Q: What does PET-OMat-S (machine-learned potential) give for Nb1 O4 W1 (Cmmm, #65) (remark: doubtful: it relaxed to a cell whose proportions differ from the given one's by over 8%; without LO-TO splitting)?
A: The ω_max(Γ) is 679 cm^-1.

Task: estimate the DFT (PBEsol) result for β-NbPO5 (Pnma, #62).
Answer: calculated energy gap 2.37 eV